First-principles data

Zn2CuMgO4 [Cm, monoclinic]
functional: DFT-PBE
DOS near E_F (about ±0.2 eV): 0.394 states/eV per atom
near-E_F spin polarization: -84.62 %
largest single-site spin moment (m_max): 0.586 Bohr magnetons

Al2LuLaO6 [I-42m, tetragonal]
functional: DFT-PBEsol
formation energy: -3.38 eV per atom

ordered Sn0.2Si0.8C [I-4m2, tetragonal]
functional: GFN1-xTB (tight binding)
remark: without LO-TO splitting
top zone-centre optical mode: 791 cm-1

Pd3Cu3Si2 [Pmmm]
functional: DFT-PBEsol
density ρ: 9.194 g/cm3
mean nearest-neighbor separation: 2.575 angstrom
lattice parameter a: 3.579 angstrom
lattice constant b: 3.721 angstrom
lattice parameter c: 7.676 angstrom
mean distance between the copper site and the 12 closest atoms: 2.622 angstrom

FeNi [C2/m, monoclinic], under biaxial strain of +1.5% in the (001) plane, other dimensions fixed
functional: DFT-PBEsol
DOS near E_F (about ±0.2 eV): 0.869 states/eV per atom
mean Fermi speed: 2.996 10⁵ m/s
near-E_F spin polarization: -61.53 %
largest single-site spin moment (m_max): 2.581 Bohr magnetons
mean in-plane stress σ_∥ (positive = tensile): 6.662 GPa
experiment: unstrained Fe0.5Ni0.5 (alloy, Fm-3m): ordered moment = 2.6 μB (for Fe, neutron diffraction and magnetometry)

CoPtCu2 [Pmmm]
functional: MS2
DOS near E_F (about ±0.2 eV): 0.400 states/eV per atom
mean Fermi speed: 5.390 10⁵ m/s
near-E_F spin polarization: -32.42 %
largest single-site spin moment (m_max): 1.984 Bohr magnetons

ordered Ge2.5Si0.5N4 [F-43m, cubic], +1% axial strain in the [001] direction
functional: HSE06@PBE
calculated smallest direct gap: 2.945 eV

H2HfWO6 [R-3, rhombohedral]
functional: GW (G0W0 from PBEsol)
calculated smallest direct gap: 3.671 eV